Computed values

r2SCAN meta-GGA run on strontium lanthanum ruthenium oxide (Sr2LaRuO6) (C2/m) finished: electron effective mass for density of states calculations = 2.3 m_e, effective DOS Nc (T = 300 K) = 8.6e+19 cm^-3, energy separation to the next conduction band of the same spin = 0.29 eV, mh* = 4.5 m_e, hole DOS mass mdh = 7.7 m_e, valence-band effective DOS at room temperature = 5.4e+20 cm^-3
r2SCAN+rVV10 run on Br8 O1 Ru2 (C2/m) finished: electron effective mass for density of states calculations = 10 m_e, effective DOS Nc (T = 300 K) = 8.1e+20 cm^-3, energy distance from the lowest conduction band to the next = 0.02 eV, mh* = 1.1 m_e, hole DOS mass mdh = 2.2 m_e, valence-band effective DOS at room temperature = 7.9e+19 cm^-3
r2SCAN meta-GGA run on actinium niobium oxide (AcNbO4) (I41/a) finished: electron effective mass for density of states calculations = 11 m_e, effective DOS Nc (T = 300 K) = 8.9e+20 cm^-3, energy distance from the lowest conduction band to the next = 0.00 eV, mh* = 3.3 m_e, hole DOS mass mdh = 12 m_e, valence-band effective DOS at room temperature = 1.1e+21 cm^-3
r2SCAN meta-GGA run on calcium copper fluoride (CaCuF4) (Pnc2) finished: electron effective mass for density of states calculations = 2.8 m_e, effective DOS Nc (T = 300 K) = 1.2e+20 cm^-3, energy separation to the next conduction band of the same spin = 0.21 eV, separation between Ec↑ and Ec↓ = 3.59 eV, mh* = 4.4 m_e, hole DOS mass mdh = 5.0 m_e
r2SCAN+rVV10 run on As4 Br1 Fr1 O6 (P6/mmm) finished: electron effective mass for density of states calculations = 0.44 m_e, effective DOS Nc (T = 300 K) = 7.4e+18 cm^-3, energy distance from the lowest conduction band to the next = 0.15 eV, mh* = 1.2 m_e, hole DOS mass mdh = 4.4 m_e, valence-band effective DOS at room temperature = 2.3e+20 cm^-3
r2SCAN+rVV10 run on Mo1 Se1 Te3 W1 (P3m1) finished: electron effective mass for density of states calculations = 1.2 m_e, effective DOS Nc (T = 300 K) = 3.3e+19 cm^-3, energy distance from the lowest conduction band to the next = 0.92 eV, mh* = 0.77 m_e, hole DOS mass mdh = 1.2 m_e, valence-band effective DOS at room temperature = 3.4e+19 cm^-3
r2SCAN meta-GGA run on InGa3N4 (P-43m) finished: electron effective mass for density of states calculations = 0.13 m_e, effective DOS Nc (T = 300 K) = 1.2e+18 cm^-3, energy distance from the lowest conduction band to the next = 2.28 eV, mh* = 1.1 m_e, hole DOS mass mdh = 3.9 m_e, valence-band effective DOS at room temperature = 1.9e+20 cm^-3
r2SCAN meta-GGA run on I1 K2 O6 Rb3 (C2/m) finished: electron effective mass for density of states calculations = 0.48 m_e, effective DOS Nc (T = 300 K) = 8.4e+18 cm^-3, energy distance from the lowest conduction band to the next = 3.07 eV, mh* = 9.9 m_e, hole DOS mass mdh = 23 m_e, valence-band effective DOS at room temperature = 2.8e+21 cm^-3
r2SCAN meta-GGA run on alpha-Hf2O(PO4)2 (C2/m) finished: electron effective mass for density of states calculations = 3.5 m_e, effective DOS Nc (T = 300 K) = 1.6e+20 cm^-3, energy distance from the lowest conduction band to the next = 0.16 eV, mh* = 4.2 m_e, hole DOS mass mdh = 6.8 m_e, valence-band effective DOS at room temperature = 4.4e+20 cm^-3
r2SCAN+U run on Al1 B2 Mn1 O8 Pb2 (P21/c) finished: electron effective mass for density of states calculations = 1.5 m_e, effective DOS Nc (T = 300 K) = 4.4e+19 cm^-3, energy separation to the next conduction band of the same spin = 0.50 eV, separation between Ec↑ and Ec↓ = 0.91 eV, mh* = 1.9 m_e, hole DOS mass mdh = 1.9 m_e
r2SCAN meta-GGA run on N1 P1 Sr2 Zn1 (P21/m) finished: electron effective mass for density of states calculations = 2.3 m_e, effective DOS Nc (T = 300 K) = 8.7e+19 cm^-3, energy distance from the lowest conduction band to the next = 0.00 eV, mh* = 0.37 m_e, hole DOS mass mdh = 0.80 m_e, valence-band effective DOS at room temperature = 1.8e+19 cm^-3
r2SCAN+U run on indium aluminum tungsten oxide (InAlW2O8) (P-3m1) finished: electron effective mass for density of states calculations = 10 m_e, effective DOS Nc (T = 300 K) = 8.2e+20 cm^-3, energy distance from the lowest conduction band to the next = 0.00 eV, mh* = 4.8 m_e, hole DOS mass mdh = 7.6 m_e, valence-band effective DOS at room temperature = 5.3e+20 cm^-3
r2SCAN meta-GGA run on cesium scandium tantalum oxide (Cs3ScTa2O8) (P-3m1) finished: electron effective mass for density of states calculations = 2.9 m_e, effective DOS Nc (T = 300 K) = 1.2e+20 cm^-3, energy distance from the lowest conduction band to the next = 0.00 eV, mh* = 3.9 m_e, hole DOS mass mdh = 13 m_e, valence-band effective DOS at room temperature = 1.2e+21 cm^-3
r2SCAN meta-GGA run on Ag5 Cl2 S4 Sb1 (Amm2) finished: electron effective mass for density of states calculations = 0.26 m_e, effective DOS Nc (T = 300 K) = 3.4e+18 cm^-3, energy distance from the lowest conduction band to the next = 1.73 eV, mh* = 2.1 m_e, hole DOS mass mdh = 4.1 m_e, valence-band effective DOS at room temperature = 2.1e+20 cm^-3
r2SCAN meta-GGA run on Na2 O8 P2 Sn1 (P-3) finished: electron effective mass for density of states calculations = 0.63 m_e, effective DOS Nc (T = 300 K) = 1.3e+19 cm^-3, energy distance from the lowest conduction band to the next = 2.10 eV, mh* = 4.8 m_e, hole DOS mass mdh = 9.1 m_e, valence-band effective DOS at room temperature = 6.9e+20 cm^-3
r2SCAN meta-GGA run on O4 Se1 Zn1 (Pmn21) finished: electron effective mass for density of states calculations = 0.37 m_e, effective DOS Nc (T = 300 K) = 5.6e+18 cm^-3, energy distance from the lowest conduction band to the next = 2.22 eV, mh* = 3.6 m_e, hole DOS mass mdh = 7.0 m_e, valence-band effective DOS at room temperature = 4.6e+20 cm^-3
r2SCAN meta-GGA run on Mg1 O6 Sr2 Te1 (C2/m) finished: electron effective mass for density of states calculations = 0.45 m_e, effective DOS Nc (T = 300 K) = 7.6e+18 cm^-3, energy distance from the lowest conduction band to the next = 2.79 eV, mh* = 1.8 m_e, hole DOS mass mdh = 5.7 m_e, valence-band effective DOS at room temperature = 3.4e+20 cm^-3
r2SCAN meta-GGA run on Ge1 S4 Si1 (I-4) finished: electron effective mass for density of states calculations = 1.1 m_e, effective DOS Nc (T = 300 K) = 2.9e+19 cm^-3, energy distance from the lowest conduction band to the next = 1.05 eV, mh* = 1.6 m_e, hole DOS mass mdh = 3.7 m_e, valence-band effective DOS at room temperature = 1.8e+20 cm^-3
r2SCAN meta-GGA run on Ba2 Ca1 O8 P2 (C2/m) finished: electron effective mass for density of states calculations = 0.70 m_e, effective DOS Nc (T = 300 K) = 1.5e+19 cm^-3, energy distance from the lowest conduction band to the next = 1.96 eV, mh* = 6.0 m_e, hole DOS mass mdh = 7.5 m_e, valence-band effective DOS at room temperature = 5.2e+20 cm^-3
r2SCAN meta-GGA run on CsNa2Li4B7O14 (P-1) finished: electron effective mass for density of states calculations = 0.70 m_e, effective DOS Nc (T = 300 K) = 1.5e+19 cm^-3, energy distance from the lowest conduction band to the next = 1.19 eV, mh* = 17 m_e, hole DOS mass mdh = 15 m_e, valence-band effective DOS at room temperature = 1.5e+21 cm^-3
r2SCAN meta-GGA run on AgAs3O8 (C2/m) finished: electron effective mass for density of states calculations = 0.46 m_e, effective DOS Nc (T = 300 K) = 7.9e+18 cm^-3, energy distance from the lowest conduction band to the next = 2.50 eV, mh* = 6.7 m_e, hole DOS mass mdh = 13 m_e, valence-band effective DOS at room temperature = 1.2e+21 cm^-3
r2SCAN meta-GGA run on uranium ruthenium hydride (URuH6) (R-3m) finished: electron effective mass for density of states calculations = 5.9 m_e, effective DOS Nc (T = 300 K) = 3.6e+20 cm^-3, energy separation to the next conduction band of the same spin = 0.16 eV, separation between Ec↑ and Ec↓ = 1.07 eV, mh* = 3.6 m_e, hole DOS mass mdh = 5.3 m_e
r2SCAN meta-GGA run on O12 Rb1 Ta3 Te2 (Pbcm) finished: electron effective mass for density of states calculations = 3.5 m_e, effective DOS Nc (T = 300 K) = 1.6e+20 cm^-3, energy distance from the lowest conduction band to the next = 0.00 eV, mh* = 5.7 m_e, hole DOS mass mdh = 6.2 m_e, valence-band effective DOS at room temperature = 3.8e+20 cm^-3
r2SCAN+rVV10 run on caledonite (Pb5Cu2(CO3)(SO4)3(OH)6) finished: electron effective mass for density of states calculations = 10 m_e, effective DOS Nc (T = 300 K) = 8.4e+20 cm^-3, energy separation to the next conduction band of the same spin = 0.00 eV, mh* = 6.4 m_e, hole DOS mass mdh = 6.6 m_e, valence-band effective DOS at room temperature = 4.2e+20 cm^-3
r2SCAN meta-GGA run on rubidium gold iodide (Rb3Au2I) (I4/mmm) finished: electron effective mass for density of states calculations = 1.6 m_e, effective DOS Nc (T = 300 K) = 5.2e+19 cm^-3, energy distance from the lowest conduction band to the next = 0.08 eV, mh* = 2.9 m_e, hole DOS mass mdh = 10 m_e, valence-band effective DOS at room temperature = 8.3e+20 cm^-3
r2SCAN meta-GGA run on LuAl3(BO3)4 (R32) finished: electron effective mass for density of states calculations = 4.6 m_e, effective DOS Nc (T = 300 K) = 2.5e+20 cm^-3, energy distance from the lowest conduction band to the next = 0.47 eV, mh* = 32 m_e, hole DOS mass mdh = 23 m_e, valence-band effective DOS at room temperature = 2.8e+21 cm^-3
r2SCAN meta-GGA run on eulytine (Bi4Si3O12) finished: electron effective mass for density of states calculations = 7.9 m_e, effective DOS Nc (T = 300 K) = 5.6e+20 cm^-3, energy distance from the lowest conduction band to the next = 0.00 eV, mh* = 1.8 m_e, hole DOS mass mdh = 2.6 m_e, valence-band effective DOS at room temperature = 1.1e+20 cm^-3
r2SCAN+rVV10 run on scandium iodide (ScI3) (R-3) finished: electron effective mass for density of states calculations = 8.4 m_e, effective DOS Nc (T = 300 K) = 6.1e+20 cm^-3, energy distance from the lowest conduction band to the next = 0.00 eV, mh* = 1.1 m_e, hole DOS mass mdh = 2.6 m_e, valence-band effective DOS at room temperature = 1.1e+20 cm^-3
r2SCAN meta-GGA run on cesium protactinium tungsten oxide (CsPaWO6) (Imma) finished: electron effective mass for density of states calculations = 1.7 m_e, effective DOS Nc (T = 300 K) = 5.4e+19 cm^-3, energy distance from the lowest conduction band to the next = 0.07 eV, mh* = 3.9 m_e, hole DOS mass mdh = 7.6 m_e, valence-band effective DOS at room temperature = 5.3e+20 cm^-3
r2SCAN+rVV10 run on C11H13FN2O5 (P-1) finished: electron effective mass for density of states calculations = 8.7 m_e, effective DOS Nc (T = 300 K) = 6.5e+20 cm^-3, energy distance from the lowest conduction band to the next = 0.32 eV, mh* = 13 m_e, hole DOS mass mdh = 8.1 m_e, valence-band effective DOS at room temperature = 5.8e+20 cm^-3
r2SCAN+U run on hafnium vanadium oxide (HfVO4) (C2/m) finished: electron effective mass for density of states calculations = 8.4 m_e, effective DOS Nc (T = 300 K) = 6.1e+20 cm^-3, energy separation to the next conduction band of the same spin = 0.00 eV, separation between Ec↑ and Ec↓ = 0.67 eV, mh* = 4.5 m_e, hole DOS mass mdh = 6.0 m_e
r2SCAN+rVV10 run on Ba1 P1 Te3 (P21/c) finished: electron effective mass for density of states calculations = 1.7 m_e, effective DOS Nc (T = 300 K) = 5.7e+19 cm^-3, energy distance from the lowest conduction band to the next = 0.08 eV, mh* = 1.4 m_e, hole DOS mass mdh = 2.0 m_e, valence-band effective DOS at room temperature = 7e+19 cm^-3